ScAlN₂ in P-4m2 was studied in r2SCAN0, where its enthalpy of mixing ΔH_mix from the F-43m end members AlN and ScN equals 121.8 meV/atom.